Calculated properties

rhombohedral SnCdSeTe (R3m) by PET-MAD-S 1.6 (machine-learned potential) (remark: without LO-TO splitting) => maximum zone-center phonon frequency (no LO-TO splitting) 143 cm^-1
monoclinic Ge2BiSbTe5 (Cm) by PBE (remark: without LO-TO splitting) => maximum zone-center phonon frequency (no LO-TO splitting) 161 cm^-1
orthorhombic TiHf2CN2 (Imm2) by SevenNet-l3i5 (machine-learned potential) (remark: without LO-TO splitting) => maximum zone-center phonon frequency (no LO-TO splitting) 601 cm^-1
Hf2CSi (Imm2) by SevenNet-0 (machine-learned potential) (remark: without LO-TO splitting) => maximum zone-center phonon frequency (no LO-TO splitting) 488 cm^-1